Computed values

formula, symmetry, case, method, remark, result
CuAu-I ordered InGaAs2, P-4m2, "C on As's site next to C on As's site, In and Ga in alternate (001) planes (the real alloy is mostly random), charge +2", r2SCAN, such values missed their lab check; one k-point can split like atoms by about 0.3 eV, "As 3d binding energy shift relative to defect-free bulk in the initial-state approximation (single atom 3.5 Å from the defect centre) 0.55 eV; arsenic 3d initial-state core-level shift (CLS) in binding energy with respect to the pristine crystal, for the one atom with the lower value among 2 inequivalent types 3.8 Å from the center of the defect 0.26 eV; initial-state As 3d core-level binding energy shift relative to the pristine crystal for an atom 3.8 Å from the defect center (higher value of 2 inequivalent site types at that distance) 0.59 eV; As 3d binding energy shift relative to defect-free bulk in the initial-state approximation (single atom 4.2 Å from the defect centre) 0.30 eV; As 3d binding-energy shift from the defect-free crystal in the initial-state approximation (average of 2 atoms 4.8 Å from the defect center) 0.30 eV; As 3d binding energy shift relative to defect-free bulk in the initial-state approximation (single atom 5.0 Å from the defect centre) 0.55 eV"
ionizing electron–CF3OCH3 collision producing CF3O + CH3⁺ + 2e in the gas phase, -, parent molecule: methyl trifluoromethyl ether, PBE0-D3(BJ)//ωB97X-D3(BJ), -, thermochemical threshold at 0 K 13.95 eV
gas-phase dissociative ionization e⁻ + TaCl4(acac) → TaCl4⁺ + acac + 2 e⁻, -, acac: acetylacetonato, B2GP-PLYP-D3(BJ)//ωB97X-D3(BJ), not checked against measurements, thermochemical threshold at 0 K 11.66 eV
t-zirconia, -, Cu_i, r²SCAN with HSE06 band edges, a lower state may be missing, ZPL (e⁻ capture at q = +2) 3.48 eV; Franck–Condon shift for electron capture at charge +2 1.33 eV; mean phonon energy of the q → q − 1 electron-capture transition with q = +2 51 meV; lower bound to the Huang-Rhys S factor for electron capture at a centre in charge state +2 26.2; classical barrier height E_b for radiationless electron capture at defect charge +2 0.87 eV; emission FWHM at 300 K for electron capture in charge state +2 0.70 eV
"SiCl4/fluorinated rutile-TiO2(110) (F_t 5.2 nm⁻², F_br 5.2 nm⁻²)", -, "molecular adsorption, coverage 0.87 nm⁻²", RPBE-D3//r²SCAN+rVV10, "not checked against measurements; depends on the slab's thickness; the surface is metastable, as it has a lower form", "energy of adsorption, negative when adsorption is favorable -0.36 eV"
a-InGaZnO (In:Ga:Zn = 2:1:3), -, "In atom (bonded to 5 O; 3.54 Å from the defect) at an O vacancy holding one H (charge -1; as H on metal; the missing O was bonded to 1 In, 1 Ga and 2 Zn; nearest metals In at 1.9 Å, Ga at 1.9 Å, Zn at 2.4 Å, Zn at 2.4 Å and Zn at 3.4 Å)", r2SCAN, "not checked against measurements; a learned potential made the glass; it may ionize in a larger cell; metals trap two of the electrons, and in HSE06 such forms are almost never as stable as charge +1; without the cell's charged background, about 0.2 eV higher per unit of positive charge; with the core hole its sign may differ", initial-state In 1s core-level binding energy shift relative to the In average in the defect-free film -0.69 eV; initial-state In 1s core-level binding energy shift relative to the same atom in the defect-free structure -0.01 eV
H interstitial in amorphous In-Ga-O (In:Ga = 2:1), -, "Fermi level at the conduction band edge, relative to ½H2", HISS, "a learned potential made the glass; the activation energy is too high, to judge by measurements", "std. dev. over samples of the combined lowest formation energy and long-range migration barrier, charge +1 0.11 eV"
"2×1-reconstructed Si0.5Ge0.5(100) surface, one H per dimer atom", -, "etch step (*Ge)Ge(OH)3 + H2O(g) + H2O(g) → *GeH + Ge(OH)4(g) + H2O(g) (H2O breaking the last Ge-Ge back bond, with a second H2O as the proton's relay; once the site has reacted with 2 H2O), 1.22 nm^2 surface supercell", r²SCAN+rVV10, one random arrangement of the alloy, "interatomic Ge-O distance in the activated complex (bond made by the reaction) 1.91 Å; interatomic O-H distance in the activated complex (bond made by the reaction) 1.40 Å; interatomic Ge-H distance in the activated complex (bond made by the reaction) 4.14 Å; O-H distance at the transition state, a bond that the reaction breaks, shorter of two 0.97 Å; r‡(O-H), longer of two cleaved bonds 1.06 Å; Ge···Ge separation in the transition state, a bond that is broken 3.24 Å"
chlorine-doped In2O3 (Ia-3) containing 9.5×10²⁰ cm⁻³ of substitutional Cl_O (2.08% of that sublattice), -, "neutral dopants arranged periodically, fixed undoped r2SCAN cell, without spin-orbit interaction", HSE06 on r²SCAN geometries, not checked against measurements, Fermi energy E_F above the conduction-band minimum (CBM) 1.216 eV
orthorhombic NiNbAs2, Pnma, "r2SCAN-relaxed structure, b < a < c", r²SCAN+SOC + Boltzmann transport with a constant mean free path, the same calculation in r2SCAN missed its lab check, ordinary Hall coefficient for B ∥ a and ω_cτ ≪ 1 at 295 K (R_H < 0 for electrons) 8.95 ×10⁻¹⁰ m³/C; ordinary Hall effect (OHE) coefficient in a weak b-axis magnetic field at 295 K (negative for electrons) 3.02 ×10⁻¹⁰ m³/C; ordinary Hall resistivity per unit field ρ_H/B at 295 K for weak B along c (negative for electron-like conduction) -1.30 ×10⁻¹⁰ m³/C; direction-averaged ordinary low-field Hall coefficient R_H at 295 K (negative for electrons) 3.56 ×10⁻¹⁰ m³/C
diamond cubic silicon, Fd-3m, "(Au_Si + C_Si) complex, charge state -1, C_3v symmetry", r2SCAN, -, "⟨d(C–Si)⟩ (defect C, 3 neighbors, 64-site cell, 1 k-point) 1.936 Å; net integrated spin magnetization 2 Bohr magnetons"
hexagonal silicon carbide (SiC), P63mc, "substitutional S on the C site at the Si core of the basal 90° Shockley partial dislocation, 4H polytype, Burgers vector 1/3⟨1-100⟩, line along ⟨11-20⟩, glide plane (0001), core structure: glide set, with the double-period reconstruction, one defect per 12.3 Å of line", r2SCAN, this method missed its lab check in Si, "dislocation binding energy for a Fermi level 0.48 eV above the valence band maximum, positive if attractive 1.32 eV; dislocation binding energy for a Fermi level 2.4 eV above the valence band maximum, positive if attractive 1.52 eV"
a-In-Zn-O (cation ratio In:Zn = 2:1), -, "O atom (bonded to 3 In and 1 Zn; 3.80 Å from the defect) at interstitial H (charge -1; as H on metal; nearest metals In at 1.8 Å, In at 2.1 Å, In at 2.7 Å, Zn at 3.1 Å and Zn at 3.4 Å)", HSE06 on r²SCAN geometries, such values missed their lab check; a learned potential made the glass; usually not the lowest form at this charge, nuclear quadrupole coupling constant C_Q of ¹⁷O -4.09 MHz
"dissociative electron ionisation of an isolated AlH3(OH2) molecule into AlH2(OH2)⁺, atomic hydrogen and 2 outgoing electrons", -, -, CCSD(T)//ωB97X-D3(BJ), not checked against measurements, thermochemical threshold at 0 K 9.31 eV
cubic gallium arsenide (GaAs), F-43m, "shear plane (110), shear direction [1-10], remaining stresses zero", r2SCAN, -, length of the most stretched Ga–As bond at 17.5% shear strain 2.470 Å; length of the most stretched Ga–As bond at 21% shear strain 2.476 Å; length of the most stretched Ga–As bond at 24.5% shear strain 2.483 Å; length of the most stretched Ga–As bond at 28% shear strain 2.489 Å; length of the most stretched Ga–As bond at 31.5% shear strain 2.495 Å; length of the most stretched Ga–As bond at 35% shear strain 2.502 Å
pair of neutral Ir and Hg atoms in vacuum, -, "screened-to-unscreened ratio of the internuclear potential, for the lowest state found", scalar-relativistic r²SCAN, "not checked against measurements; lacks spin-orbit coupling, which matters here", screening function at an interatomic distance of 2 Å 7.63e-05; screening function at an interatomic distance of 2.2 Å 1.4e-05; screening function at an interatomic distance of 2.4 Å -1.46e-05; screening function at an interatomic distance of 2.6 Å -2.36e-05
bare Al(111), -, "surface Al atom (bonded to 9 Al, and to Si of the adsorbate; 0.2 Å above the adsorbate-free surface's top heavy atom) beside reacted SiH2Cl2 (split into ClH2Si (on Al) and Cl (on Al)), coverage 0.91 per nm²", r²SCAN on r²SCAN+rVV10 geometries, other products may be lower, Bader charge on Al in the ground state 0.55 e; q_Bader(Al) with the core hole (hole charge included) -1.03 e
alpha-alumina, R-3c, "(C_O + N_O) complex, charge +1, spin 1, about C1 symmetry, nucleus: N with 1 C at 1.37 Å and 3 Al at 1.90 to 2.05 Å, part of the defect, 1.37 Å from the atom with the most spin", r²SCAN on HSE06 geometries, the ground state is unsure, ¹⁴N nuclear quadrupole coupling constant 1.94 MHz; spin density integrated over the atom's Voronoi cell 0.368 electrons
"wurtzite GaN with Sc on 25% of the cation sites, with the dopants confined to every second basal plane", -, "stress-free, Ga36Sc12N48 cell, single domain", r²SCAN+rVV10, not checked against measurements, "piezoelectric stress coefficient e33 1.19 C/m2; piezoelectric stress coefficient e31 -0.44 C/m2; piezoelectric stress coefficient e15 -0.31 C/m2; e31,f -0.91 C/m2"
the gas-phase reaction BH2(OMe) → BH(OMe) + H, -, -, PBE0-D3(BJ), -, "B-H bond length to the leaving ligand in the reactant 1.203 Å; cumulative Wiberg-Mayer bond order of the leaving ligand to the remaining fragment 0.97; relaxed force constant of the cleaved bond, before cleavage 357 N/m; net Bader charge on the leaving group in the reactant -0.64 e; electronic dissociation energy to unrelaxed fragments 442 kJ mol⁻¹"
a-Ga-Zn-O (cation ratio Ga:Zn = 2:1), -, "Ga atom (bonded to 4 O; 3.16 Å from the defect) at an O vacancy holding two H (charge +2; as one H on metal and a hydroxyl; the missing O was bonded to 3 Ga; nearest metals Ga at 1.6 Å, Ga at 2.0 Å, Ga at 2.3 Å, Zn at 3.1 Å and Ga at 3.2 Å)", LAK on r²SCAN geometries, such values missed their lab check; a learned potential made the glass, ⁷¹Ga quadrupole coupling constant (C_Q) 18.2 MHz
rock salt-type AlN:Dy (4.17% of cations), -, "zero external stress, random alloy modelled by one Al46Dy2N48 SQS", r²SCAN+rVV10, this method missed its lab check, energy relative to the wurtzite-type (B4) structure 342.4 meV per formula unit
"La-Ta co-doped m-ZrO2 (P21/c), 12.5 cat% La and 12.5 cat% Ta", -, "zero external stress, random alloy modelled by one Zr24La4Ta4O64 SQS", LDA, -, one third of the trace of the static dielectric tensor at fixed strain 21.8; smallest principal component of the clamped static dielectric tensor 17.3; intermediate principal component of the static permittivity tensor (clamped) 22.9; largest principal static ε_r at constant strain 25.3
a-InGaZnO (In:Ga:Zn = 4:1:1), -, "O atom (bonded to 2 In and 1 Ga; 3.46 Å from the defect) at interstitial H (charge -1; as a hydroxyl; nearest metals Ga at 2.5 Å, Zn at 2.7 Å, In at 2.7 Å, Zn at 3.1 Å and In at 3.2 Å)", HSE06 on r²SCAN geometries, "such values missed their lab check; a learned potential made the glass; it may ionize in a larger cell; metals trap two of the electrons, and in HSE06 such forms are almost never as stable as charge +1", nuclear quadrupole coupling constant C_Q of ¹⁷O -3.69 MHz
"SiOCH, modeled as methylated amorphous SiO2 with 2.8 Si-CH3 and 1.4 OH per nm²", -, "AlCl3 adsorbed on a full inhibitor layer of (dimethylamino)trimethylsilane (bound by SiMe3(NMe2) + H* → SiC3H9* + C2H7N; 0.7 per nm²), simulation cell cross-section 1.45 nm²", ωB97M-V//r²SCAN+rVV10, not checked against measurements; one patch of a glass that a learned potential made; the slab may have a lower form, "adsorption energy for molecular (undissociated) adsorption, negative if favorable -1.26 eV"
the gas-phase dissociative electron attachment e⁻ + AsClBr → AsBr + Cl⁻, -, -, B2GP-PLYP-D3(BJ)//ωB97X-D3(BJ), not checked against measurements, thermochemical threshold at 0 K -0.43 eV
a-In-Ga-O (cation ratio In:Ga = 1:1), -, "O atom (neighbours Ga at 1.93 Å (which has 4 O), In at 2.08 Å (5 O), In at 2.22 Å (6 O), In at 2.32 Å (6 O); 2.05 Å from the defect) at an O vacancy (charge +2; the missing O was bonded to 4 In; nearest metals In at 2.1 Å, In at 2.2 Å, In at 2.5 Å, In at 2.7 Å and Ga at 3.7 Å)", r²SCAN ΔSCF, "not checked against measurements; a learned potential made the glass; without the cell's charged background, about 0.2 eV higher per unit of positive charge", O 1s binding energy relative to the average for oxygen in the defect-free film 0.52 eV
Si–N bond cleavage in the silicon nitride cluster model Si(OH)3-N(SiH3)2 by HF with H3PO4 in aqueous solution, -, "1 M pre-complexed etchant, +3 explicit H2O, associative route", ωB97M-V/SMD//B3LYP-D4, this method missed its lab check; ωB97M-V's Si-N barriers are far below those from measured etch rates, largest free energy barrier at 25 °C measured from the reactants or any preceding minimum 58.1 kJ mol⁻¹; lg(k/s⁻¹) per bond from Eyring theory at 25 °C and c(preassociated etchant) = 1 mol/L 2.6
single Zn atom on freestanding monolayer 1H-TaS2 with a V_Ta defect, -, TS for passing through the sheet, rev-vdW-DF2, -, E_def of the sheet 0.95 eV
180° DW on (31-40) in wurtzite-type MgTe, -, "at +3% biaxial strain transverse to the polar axis, IDB* domain wall, kink-to-kink distance 3½ cells, step carried by the kinks already present", LDA on r²SCAN+rVV10 geometries, not checked against measurements, domain-wall energy 58.9 mJ/m²; domain-wall migration barrier per unit area 29.6 mJ/m²
bond scission in a free Mo(C2H4)(CO)5 molecule to form Mo(CO)5 and C2H4, -, -, ωB97M-V//ωB97X-D3(BJ), not checked against measurements, bond dissociation energy (BDE) at 0 K 1.18 eV
WF4* on W(110), -, -, rev-vdW-DF2, this method missed its lab check, "E_ad (negative = bound) -4.34 eV; formation energy (reference species: W(s), HF(g), H2(g)) -4.04 eV"